Calculated properties

According to DFT-r2SCAN, Te-doped AlN (P63mc, 2.78% of N sites substituted, 1.3×10²¹ cm⁻³) (periodic array of neutral dopants, at the undoped r2SCAN lattice, site symmetry m, no spin-orbit coupling) (remark: not checked against measurements; the valence band edge is ill-defined) has a theoretical average minority-spin Te p-level energy in the gap above the valence-band edge of 0.56 eV, a theoretical minority-spin Te p gap-level bottom above the VBM of 0.31 eV, a theoretical upper edge of the minority-spin tellurium p level in the band gap above the valence-band maximum of 1.02 eV, a fractional occupation of the minority-spin Te p level within the gap of 100 % and a Te projection of the minority-spin Te p-like in-gap band of 41 %.